Simulation summary

* G-type La2Si2O7: r2SCAN meta-GGA maximum phonon frequency 1123 cm^-1, highest zone-center longitudinal optical phonon frequency 1123 cm^-1, average phonon frequency 428 cm^-1, Debye temp. (from avg. phonon frequency) 820 K, largest phonon DOS gap 152 cm^-1, ZPVE 79.5 meV/atom
* ZnBeS2 (Pna21), conduction-band electrons: HSE06 + spin-orbit coupling Seebeck coefficient at 600 K and a carrier concentration of 1e+18 cm⁻³ -677 uV/K, Seebeck coefficient at 600 K and a carrier concentration of 1e+19 cm⁻³ -480 uV/K, Seebeck coefficient at 600 K and a carrier concentration of 1e+20 cm⁻³ -288 uV/K, Seebeck coefficient at 600 K and a carrier concentration of 1e+21 cm⁻³ -122 uV/K
* Nd2CoMnO6 (P21/c), at 300 K: r²SCAN+U median phonon mean free path for heat conduction 66 nm, median phonon group velocity (heat-carrying modes) 3.1 km s⁻¹, κ-weighted median phonon relaxation time 16 ps
* MnFeCo2 (P4/mmm): GGA-PBEsol electron-phonon resistivity at 300 K 7.4 μΩ·cm